α-AlF3(01-12) at its fivefold site, ligand transfer F* + AlCl(CH3)2 → Cl* + AlF(CH3)2, which hands Cl to a top Al atom (originally bonded to 5 F), 1.92 nm² cell
functional: ωB97M-V//r2SCAN+rVV10
remark: not checked against measurements
energy of the deepest minimum found relative to the separated reactants: -2.75 eV